Na2ZnSn3 in Cm, temperature: 300, bands: hse06 by Boltzmann transport at a constant relaxation time (r2SCAN's bands fitted to HSE06's, with spin-orbit coupling) => intrinsic (undoped) thermoelectric power at room temperature -2 μV/K
CoGa3 in P4_2/mnm, temperature: 300 by a constant relaxation time in r2SCAN with spin-orbit coupling => intrinsic (undoped) thermoelectric power at room temperature -5 μV/K